Calculated properties

* In<sub>4</sub>AlP<sub>2</sub>Sb<sub>3</sub>(010) (No. 8), 8.7 Å thin film: HSE06 hybrid DFT electron affinity 3.67 eV
* IrSiTe(100) (No. 14), 5.8 Å thin film: TASK electron affinity 4.84 eV
* K<sub>3</sub>Na<sub>3</sub>Bi<sub>2</sub>(11-20) (No. 156), 8.4 Å thin film: r2SCAN meta-GGA electron affinity 2.50 eV
* Sr<sub>2</sub>BiI(11-20) (No. 166), 9.7 Å thin film: HSE06 hybrid DFT electron affinity 2.65 eV